Calculated properties

| Formula | Case | Theory | Remark | Bader charge of the reacting Mg atom at the transition state [e] | Bader charge of the reacting O atom at the transition state [e] | Bader charge of the reacting Ti atom at the transition state [e] | Bader charge of the reacting Cl atom at the transition state [e] |
|---|---|---|---|---|---|---|---|
| unpassivated MgO(100) surface | reaction TiCl4 → TiCl3* + Cl* (dissociative adsorption), 1.41 nm² cell | r2SCAN+rVV10 | the saddle covers only part of the step | 1.75 | -1.50 | 2.10 | -0.63 |